DFT results

We ran PBEsol on r2SCAN geometries on vacancy-mediated platinum diffusion in NbSi$_2$ in P6$_2$22 (substitutional on the Si site, paired with a Si vacancy, chemical potentials limited by the elemental phases or spontaneous vacancy formation, competing compounds neglected) (remark: the same calculation in r2SCAN missed its lab check; diffusion in real samples may be far faster) and found that its Nb-rich activation energy for diffusion via equilibrium vacancies is 2.38 eV and its Si-rich activation energy for diffusion via equilibrium vacancies is 3.36 eV.
We ran RPBE on r2SCAN geometries on Sc migration by the vacancy mechanism in MoSi2 in I4/mmm (on Mo's site, paired with a vacancy of Mo, rich limits set by the pure elements or spontaneous vacancies, ignoring other compounds) (remark: the same calculation in r2SCAN missed its lab check; may not be converged with the cell's size; an upper bound; diffusion in real samples may be far faster) and found that its Mo-rich activation energy for diffusion via equilibrium vacancies is 9.20 eV and its Si-rich activation energy for diffusion via equilibrium vacancies is 7.82 eV.
We ran optB86b-vdW on r2SCAN geometries on La migration by the vacancy mechanism in TaN in P-6m2 (on Ta's site, paired with a vacancy of Ta, rich limits set by the pure elements or spontaneous vacancies, ignoring other compounds) (remark: the same calculation in r2SCAN missed its lab check; may not be converged with the cell's size; a structure wasn't relaxed in its final electronic state; diffusion in real samples may be far faster) and found that its Ta-rich activation energy for diffusion via equilibrium vacancies is 6.02 eV and its N-rich activation energy for diffusion via equilibrium vacancies is 3.35 eV.
When vacancy-mediated silver diffusion in NbC in Fm-3m (substitutional on the Nb site, paired with a Nb vacancy, chemical potentials limited by the elemental phases or spontaneous vacancy formation, competing compounds neglected) is calculated with r²SCAN (remark: this method missed its lab check; an upper bound; diffusion in real samples may be far faster), the Nb-rich activation energy for diffusion via equilibrium vacancies is 6.55 eV and the C-rich activation energy for diffusion via equilibrium vacancies is 6.49 eV.
We ran optB86b-vdW on r2SCAN geometries on vacancy-mediated iridium diffusion in TiSi in Pnma (on the Ti site, paired with a V_Ti, axes b < c < a, rich limits from the pure elements or spontaneous vacancy formation, competing phases ignored) (remark: the same calculation in r2SCAN missed its lab check; diffusion in real samples may be far faster) and found that its Ti-rich activation energy for diffusion via equilibrium vacancies is 5.93 eV and its Si-rich activation energy for diffusion via equilibrium vacancies is 4.38 eV.
We ran optB86b-vdW on r2SCAN geometries on vacancy-mediated tungsten diffusion in Ag in Fm-3m (substitutional on the Ag site, paired with V_Ag) (remark: the same calculation in r2SCAN missed its lab check on differences between solutes) and found that its E$_a$ for diffusion, equilibrium c$_v$ is 2.21 eV and its Q at fixed vacancy concentration is 1.26 eV.
We ran RPBE on r2SCAN geometries on Mo migration by the vacancy mechanism in RhAl in Pm-3m (on Al's site, paired with a vacancy of Al, rich limits set by the pure elements or spontaneous vacancies, ignoring other compounds) (remark: the same calculation in r2SCAN missed its lab check; diffusion in real samples may be far faster) and found that its Rh-rich activation energy for diffusion via equilibrium vacancies is 2.75 eV and its Al-rich activation energy for diffusion via equilibrium vacancies is 4.33 eV.
We ran r²SCAN on vacancy-mediated hafnium diffusion in Ti$_2$AlC in P6$_3$/mmc (substitutional on the Al site, paired with V_Al) (remark: this method missed its lab check; an upper bound; diffusion in real samples may be far faster) and found that its diffusion activation energy at the equilibrium vacancy concentration, bulk Al reference is 4.07 eV.